Computed values

Calculations on ordered Si0.5Ge0.5(110) surface (Fmmm) (12.7 Å film, hydrogen-capped) with DFT-LDA yield an electron affinity of 4.00 eV.

With HSE06+D3(BJ), we obtain for a two-dimensional crystal of SSe3SnZr (Pmn21) (2 layers) (remark: doubtful: this k-mesh is coarse for a metal) an electron affinity of 5.97 eV.

Calculations on the (11-20) surface of titanium iron antimonide (Ti2Fe3Sb2) (R3m) (8.3 Å film) with r2SCAN meta-GGA yield an electron affinity of 4.05 eV.

Calculations on a two-dimensional crystal of calcium bismuth oxide (CaBi2O4) (R-3m) (2 layers) with sX-LDA yield an electron affinity of 2.13 eV.

Calculations on a thin film exposing the (010) face of strontium zinc oxide (Sr2Zn3O5) (about 8 Å thick (on the ordered crystal's own axes), with Cd for the outermost Zn) with sX-LDA yield an electron affinity of 2.85 eV.

With r²SCAN+rVV10, we obtain for a two-dimensional crystal of HfO6SiSn2 (R3) (1 layer) an electron affinity of 1.75 eV.

Calculations on wurtzite cadmium oxide(10-10) surface (P63mc) (12.6 Å film) with HISS yield an electron affinity of 4.66 eV.

Calculations on the (100) surface of copper cadmium indium sulfide (CuCd2InS4) (I-42m) (14.1 Å film) with HSE06 hybrid DFT yield an electron affinity of 3.88 eV.